crystal & space group & system & functional & remark & germanium-73 hyperfine tensor eigenvalue closest to zero [MHz] & ⁷³Ge principal hyperfine coupling constant of intermediate magnitude [MHz] & principal ⁷³Ge HFCC of greatest magnitude [MHz] \\
\hline
germanium & - & substitutional cadmium dopant (Cd$_{\mathrm{Ge}}$), at the measured lattice, charge 0, spin 1, about C3v symmetry, nucleus: Ge with 4 Ge at 2.44 to 2.46 Å, 2.44 Å from the atom with the most spin, mean of 6 alike & HSE06 & probably depends on the cell's size; sensitive to the k-mesh; the isotropic part lacks core polarization & 1.09 & 1.46 & -1.71 \\
zinc-blende SiGe & F-43m & B on Si's site next to interstitial F, an ordered alloy, charge -1, spin 1/2, about C3v symmetry, nucleus: Ge with 4 Si at 2.39 to 2.40 Å, 3.32 Å from the atom with the most spin, mean of 3 alike & HSE06 & this charge is never the stable one; probably depends on the cell's size; the isotropic part lacks core polarization & -16.5 & -17.5 & -17.6 \\